{"compound": "clean cubic TaN(100) in a distorted geometry", "system": "surface Ta atom (bonded to 5 N, and to C of the adsorbate; 0.6 Å below the adsorbate-free surface's top heavy atom) beside intact adsorbed pyridine, surface concentration Γ = 0.65 nm⁻²", "method": "RPBE ΔSCF on r²SCAN+rVV10 geometries", "remark": "its lab check passed, but had no case like this; the thin slab distorts; the surface is metastable, as it has a lower form; the slab is probably too thin, so it may be 0.4 eV off; its calibration, in a metal, may not carry over", "Ta 4f7/2 BE (vs. E_F, one-point calibration to experiment) [eV]": 23.73}
{"compound": "amorphous SiO₂ with a surface Si-CH₃ density of 4.1 nm⁻²", "system": "Ta atom (bonded to 5 Cl, and to O of the surface) of intact adsorbed TaCl5, surface concentration Γ = 0.69 nm⁻²", "method": "HSE06 ΔSCF on r²SCAN+rVV10 geometries", "remark": "its lab check passed, but had no case like this; one small patch, and a learned potential made the glass; its calibration, in a metal, may not carry over; less sure for a transition metal in a compound", "Ta 4f7/2 binding energy (referenced to the vacuum level of the adsorbate-free surface, calibrated to one measured line) [eV]": 32.49}
{"compound": "bare Ta(110)", "system": "surface Ta atom (bonded to 10 Ta, and to 2 Cl and Al of the adsorbate; 0.2 Å above the adsorbate-free surface's top heavy atom) beside reacted AlCl3 (split into Al (on Ta) and 3 × Cl (on Ta)), coverage 0.81 per nm²", "method": "PBEsol ΔSCF on r²SCAN+rVV10 geometries", "remark": "its lab check passed, but had no case like this; other products may be lower", "Ta 4f7/2 BE (vs. E_F, one-point calibration to experiment) [eV]": 22.37, "Ta 4f7/2 chemical shift referenced to the substrate's own Ta 4f7/2 line [eV]": 0.80}
{"compound": "clean amorphous InGaZnO₄", "system": "Ta atom (bonded to 5 Cl, and to O of the surface) of intact adsorbed TaCl5, surface concentration Γ = 0.86 nm⁻²", "method": "r²SCAN ΔSCF on r²SCAN+rVV10 geometries", "remark": "its lab check passed, but had no case like this; one small patch, and a learned potential made the glass; partly dissociated, with a bond stretched by over 18%; its calibration, in a metal, may not carry over; a bond of the surface opens; less sure, as electrons probably drifted into a level that the hole pulls down; less sure for a transition metal in a compound", "Ta 4f7/2 binding energy (referenced to the vacuum level of the adsorbate-free surface, calibrated to one measured line) [eV]": 32.77}